Relaxed structures from a DFT study of Cl on O's site in a stack of amorphous HfO2 between TiN(001) electrodes

They can include metastable forms and reference structures, such as a clean host or a free molecule. Learned potentials proposed many of the starting structures, and made any amorphous part.

A periodic cell (Hf53N65O106Ti65), relaxed in r2SCAN:
289
Lattice="10.79 0 0 0 10.79 0 -0.3902 -0.1193 27.2244" pbc="T T T"
Ti 2.408 0.715 0.045
Ti 5.703 5.725 0.034
N 1.155 6.944 0.038
Ti 3.245 7.347 0.05
N 0.329 0.319 0.065
N 4.486 1.166 0.055
Ti 6.546 1.684 0.073
N 8.634 1.996 0.071
Ti 10.698 2.319 0.091
Ti 8.17 4.074 0.066
Ti 1.626 4.931 0.06
N 7.78 6.157 0.057
Ti 9.857 6.561 0.089
Ti 7.324 8.145 0.066
Ti 0.76 9.043 0.103
Ti 4.871 9.885 0.082
Ti 9.08 10.778 0.117
N 2.412 0.744 2.134
Ti 4.488 1.158 2.131
N 6.555 1.586 2.145
N 10.713 2.401 2.135
Ti 2.011 2.807 2.102
N 4.068 3.238 2.095
Ti 6.134 3.643 2.101
N 8.212 4.07 2.139
Ti 10.301 4.483 2.097
N 1.583 4.884 2.115
Ti 3.637 5.312 2.098
N 5.721 5.725 2.099
Ti 7.795 6.148 2.146
N 9.873 6.554 2.146
Ti 1.162 6.952 2.147
N 3.24 7.379 2.116
Ti 5.324 7.804 2.135
N 7.381 8.222 2.126
Ti 9.453 8.624 2.086
Ti 2.829 9.459 2.062
N 4.894 9.878 2.143
Ti 6.956 10.317 2.079
Ti 0.334 0.341 2.166
Ti 8.635 1.995 2.152
N 0.75 9.043 2.155
N 9.049 10.716 2.156
Ti 10.712 2.406 4.239
N 2 2.822 4.228
Ti 4.07 3.243 4.227
N 6.144 3.654 4.225
Ti 8.221 4.065 4.24
N 10.3 4.483 4.232
Ti 1.594 4.894 4.211
N 3.655 5.31 4.231
Ti 5.72 5.728 4.226
N 7.81 6.144 4.243
N 1.169 6.972 4.233
Ti 3.24 7.399 4.23
N 5.322 7.804 4.223
Ti 7.403 8.234 4.246
N 9.471 8.635 4.248
Ti 0.755 9.058 4.245
N 2.833 9.465 4.242
Ti 4.903 9.876 4.245
N 6.979 10.295 4.244
N 0.342 0.334 4.272
Ti 2.418 0.736 4.267
N 4.487 1.166 4.254
Ti 6.568 1.569 4.265
N 8.639 1.992 4.269
Ti 9.884 6.563 4.259
Ti 9.053 10.703 4.283
Ti 1.988 2.825 6.349
N 4.073 3.238 6.343
Ti 6.152 3.645 6.336
N 8.23 4.062 6.346
Ti 10.318 4.488 6.346
N 5.738 5.728 6.315
Ti 1.159 6.977 6.311
N 3.253 7.392 6.319
Ti 5.346 7.815 6.308
N 7.416 8.22 6.348
Ti 0.346 0.346 6.381
N 2.413 0.769 6.366
Ti 4.487 1.19 6.394
N 6.571 1.575 6.36
Ti 8.638 2.002 6.395
N -0.076 2.412 6.383
N 1.589 4.902 6.373
Ti 3.672 5.291 6.373
Ti 7.817 6.128 6.359
N 9.894 6.555 6.361
Ti 9.498 8.629 6.39
N 0.761 9.057 6.353
Ti 2.83 9.484 6.419
N 4.914 9.888 6.357
Ti 6.989 10.288 6.394
N 9.061 10.709 6.392
Ti 3.264 7.359 8.291
Ti 2.396 0.796 8.424
Ti 6.555 1.558 8.412
Ti 4.066 3.311 8.414
N 6.149 3.65 8.389
Ti 8.217 4.018 8.4
Ti 5.723 5.749 8.375
Ti 9.981 6.529 8.435
N 1.192 6.994 8.411
N 5.337 7.811 8.409
Ti 7.409 8.244 8.402
Ti 0.761 9.021 8.403
Ti 4.973 9.827 8.404
Ti -0.04 2.483 8.488
N 1.994 2.85 8.457
N 10.313 4.487 8.45
Ti 1.555 4.919 8.518
N 7.824 6.125 8.484
N 2.869 9.435 8.548
Ti 9.061 10.696 8.464
N 0.367 0.351 8.562
N 4.479 1.199 8.574
N 8.609 1.983 8.62
N 3.663 5.356 8.566
N 9.525 8.627 8.559
N 6.993 10.261 8.574
O 5.736 5.771 10.423
O 10.527 2.311 10.485
O 7.664 8.168 10.489
O 0.814 9.225 10.509
O 2.51 0.596 10.62
O 6.574 1.323 10.592
O 4.101 3.358 10.602
O 8.172 4.04 10.55
O 1.708 5.264 10.56
Hf 7.7 5.999 10.617
O 9.827 6.512 10.575
O 4.845 10.066 10.646
O 9.071 10.682 10.64
Hf 2.906 9.262 10.676
Hf 4.499 1.448 10.786
Hf 3.779 5.345 10.821
Hf 8.504 2.132 10.939
Hf 0.439 0.568 11.152
O 3.486 7.415 11.193
Hf 9.748 8.525 11.159
Hf 6.825 9.905 11.275
Hf 0.534 5.579 12.166
O 5.785 8.534 12.582
O 8.4 9.088 12.647
O 9.491 1.69 12.746
O 7.656 6.201 12.664
O -0.061 10.012 12.716
O 1.317 1.397 12.774
O 10.516 7.46 12.758
O 2.62 9.327 12.826
O 7.043 0.302 12.929
O 4.35 1.563 12.87
O 4.306 5.513 12.874
O 6.623 3.365 12.976
O 1.616 4.078 12.978
O 9.843 4.412 12.989
Hf 4.047 7.577 13.322
O 1.851 6.629 13.529
Hf 2.801 0.599 13.84
Hf 7.918 4.571 13.834
Hf 7.298 7.829 13.829
Hf 9.053 -0.008 13.872
Hf 0.361 2.909 13.914
Hf 4.868 3.786 13.901
Hf 0.932 8.572 13.994
Hf 6.054 0.615 14.678
O 5.578 7.233 14.716
O 4.408 10.187 14.688
O 2.226 2.11 15.012
O 7.482 9.47 15.04
O 7.907 1.234 15.147
O 6.192 4.721 15.088
O 10.119 9.403 15.129
O 2.981 7.854 15.177
O 1.837 10.147 15.232
O 10.473 1.3 15.307
O 5.002 2.226 15.283
O 8.19 6.432 15.301
O 8.908 3.793 15.391
O 0.56 4.544 15.436
O 3.526 4.478 15.482
Hf 2.066 5.885 15.511
O 0.346 7.011 16.132
Hf 9.751 5.38 16.485
Hf 6.212 6.277 16.46
Hf 3.768 9.409 16.47
Hf 8.959 2.19 16.635
Hf 3.409 2.63 16.588
Hf 0.342 10.487 16.598
O 6.044 10.639 16.723
O 4.842 7.781 17.122
Hf 7.806 9.602 17.05
O 3.403 0.658 17.188
O 9.235 0.269 17.328
O 7.271 2.366 17.621
O 2.296 6.305 17.606
O 10.147 3.55 17.667
O 7.678 5.23 17.674
O 1.943 9.254 17.704
O 5.058 5.285 17.87
O 7.244 7.781 17.866
O 0.976 1.047 18.016
O 2.273 3.595 17.996
O 10.123 9.017 17.993
O 4.843 2.631 18.067
Hf 0.795 7.554 18.278
O 10.04 6.223 18.374
Hf 5.782 0.862 18.608
O 4.421 9.787 18.564
Hf 6.388 3.844 18.682
O 7.426 10.438 18.886
Hf 2.6 0.043 19.05
Hf 3.283 5.173 18.968
Hf 0.637 2.805 19.103
Hf 5.325 8.027 19.114
Hf 8.307 6.477 19.436
Hf 9.493 10.312 19.58
O 9.656 1.554 19.672
O 6.755 2.122 20.034
O 3.797 6.991 19.988
O 6.389 6.585 20.144
O 0.641 10.13 20.138
O 4.392 0.977 20.196
O 7.671 4.503 20.204
O 8.582 8.478 20.191
O 4.701 4.207 20.261
O 1.169 7.001 20.262
O 1.924 1.62 20.389
O 2.078 4.316 20.441
O 10.335 3.74 20.565
O 5.893 9.244 20.673
Hf 8.491 2.739 20.823
O 2.989 9.622 20.78
O 9.359 6.252 21.209
Hf 3.408 2.841 21.488
Hf 0.426 5.33 21.465
Hf 5.694 5.375 21.713
Hf 2.713 7.633 21.746
Hf 4.668 10.414 21.812
O 9.012 10.637 21.782
Hf 1.467 -0.008 21.854
Hf 7.615 9.069 21.864
O 3.257 0.957 22.554
O 4.935 3.518 22.724
O 4.119 6.185 22.68
O 6.612 7.25 22.695
O 8.371 2.375 22.756
O 1.663 6.231 22.804
O 4.172 8.679 22.83
O 1.627 9.108 22.923
O 0.502 1.237 23.048
O 2.202 3.538 22.969
O 7.066 4.785 23.013
O 6.388 10.381 22.963
O 10.061 4.801 23.116
Hf 8.533 6.19 23.071
O 8.968 8.204 23.105
Hf 9.4 1.019 23.59
Hf 2.944 5.231 24.294
Hf 5.155 7.566 24.314
Hf 5.932 3.606 24.608
Hf 1.711 2.39 24.677
Hf 2.323 9.274 24.941
O 5.114 5.566 24.993
O 3.057 7.251 25.006
O 8.555 10.528 24.95
O 6.12 1.628 25.079
O 10.339 2.315 25.068
O 3.602 3.319 25.111
Hf 9.848 4.333 25.106
O 9.252 6.402 25.057
O 6.934 8.298 25.134
Hf 9.205 8.484 25.116
O 4.538 9.551 25.148
Hf 6.386 10.457 25.075
O 2.121 0.505 25.158
O 7.86 3.91 25.244
O 1.189 4.574 25.161
O 0.338 8.938 25.229
N 1.61 2.647 27.075
N 5.733 3.572 27.069
N 2.435 9.305 27.127
Ti 3.682 3.102 27.21
N 9.907 4.349 27.215
N 3.247 5.193 27.193
N 4.923 7.666 27.202
N 9.043 8.532 27.221
N 6.57 10.223 27.189
